Calculated properties

amorphous In-Ga-Zn oxide (In:Ga:Zn = 4:1:1), In atom (bonded to 5 O at 2.05 to 2.27 Å), defect-free, quenched sample 3 | HSE06 on r2SCAN geometries (remark: such values missed their lab check, which had only other elements; a learned potential made the glass) | C_Q (e²qQ/h) of ¹¹⁵In: -123 MHz
zincblende aluminum phosphide (space group #216), Cu interstitial (Cu<sub>i</sub>), [defect] = 1×10²⁰ cm⁻³, q = +1, ignoring scattering from mobile carriers | PBEsol (partly with r2SCAN force constants) + T-matrix and Boltzmann transport (remark: the same calculation in r2SCAN missed its lab check on dopants that give free carriers; the defect's scattering is probably a little low) | mode-averaged phonon-defect scattering rate at 1 THz with only the interatomic force constants (IFCs) perturbed: 0.0068 ns⁻¹ | mode-averaged phonon-defect scattering rate at 1.5 THz with only the interatomic force constants (IFCs) perturbed: 0.057 ns⁻¹ | mode-averaged phonon-defect scattering rate at 2 THz with only the interatomic force constants (IFCs) perturbed: 0.34 ns⁻¹ | mode-averaged phonon-defect scattering rate at 3 THz with only the interatomic force constants (IFCs) perturbed: 18 ns⁻¹ | mode-averaged phonon-defect scattering rate at 4 THz with only the interatomic force constants (IFCs) perturbed: 35 ns⁻¹ | mode-averaged phonon-defect scattering rate at 6 THz with only the interatomic force constants (IFCs) perturbed: 57 ns⁻¹
pristine RuAl (110) facet, Ru atom (in C12H13Ru; bonded to 7 C, and to 2 Al and Ru of the surface) of reacted (benzene)(1,3-cyclohexadiene)ruthenium (split into C12H13Ru (on Al and Ru) and H (on Ru)), adsorbed at an areal density of 1.00/nm² | RPBE ΔSCF on r2SCAN+rVV10 geometries (remark: its lab check passed, but had no case like this; its calibration, in a metal, may not carry over; other products may be lower; less sure for a transition metal in a compound) | Fermi-referenced Ru 3d5/2 XPS binding energy calibrated to a single measured peak: 279.84 eV
gas-phase reaction Ta(NtBu)H(NEtMe)2 → Ta(NtBu)(NEtMe) + HNEtMe | transition-state theory on r2SCAN-D4//PBE0-D3(BJ) (remark: not checked against measurements; the saddle lies below the separated products) | common logarithm of the unimolecular rate coefficient in the high-pressure limit (s⁻¹), 200 °C: -18.3 | common logarithm of the unimolecular rate coefficient in the high-pressure limit (s⁻¹), 300 °C: -11.7 | common logarithm of the unimolecular rate coefficient in the high-pressure limit (s⁻¹), 400 °C: -7.1
bare (111)-oriented rhodium surface, surface Rh atom (bonded to 9 Rh, and to N of the adsorbate; 0.1 Å above the adsorbate-free surface's top heavy atom; one of 3 alike) beside reacted NF3 (split into N (on Rh) and 3 × F (on Rh)), adsorbed at an areal density of 1.01/nm² | r2SCAN+rVV10 (remark: other products may be lower) | smallest bonded Rh–Rh distance: 2.61 Å | length of the longest rhodium–rhodium bond: 2.79 Å | r(Rh_surf–N_ads): 1.87 Å
hydroxylated m-ZrO<sub>2</sub>(-111), bridging OH coverage 4.5 nm⁻², (1-ethyl-1,4-cyclohexadiene)(ethylbenzene)ruthenium adsorbed, 1.33 nm² surface unit cell, gas-phase pressure of 10 Pa | transition-state theory on HSE06-D3(BJ)//r2SCAN+rVV10 (remark: not checked against measurements) | log10(θ) at adsorption-desorption equilibrium for the intact molecule, 250 °C, reactions ignored: -2.2
Lu-substituted wurtzite AlN (33.3% cation-site substitution), (0001)-oriented film at -3% epitaxial strain, biaxial, one Al<sub>32</sub>Lu<sub>16</sub>N<sub>48</sub> special quasirandom structure, uniform switching through the hexagonal layered (h-BN-type) phase | r2SCAN+rVV10 (remark: not checked against measurements) | barrier height for polarization switching: 531.3 meV per formula unit | ΔE between final and initial polarization states, E<sub>final</sub> − E<sub>initial</sub>, with dopants kept on their original sites: 3.5 meV per formula unit | spontaneous polarization P<sub>s</sub> (half the switched charge along c): 126.2 μC cm⁻²
single gas-phase pair of neutral Na and Mo atoms, b = 0 trajectory on the lowest electronic state found, as a function of relative translational energy | scalar-relativistic PBE0 (remark: not checked against measurements) | classical turning point at 1 eV: 2.150 Å | classical turning point at 3 eV: 1.899 Å | classical turning point at 10 eV: 1.565 Å | classical turning point at 30 eV: 1.266 Å | classical turning point at 100 eV: 0.956 Å | classical turning point at 300 eV: 0.700 Å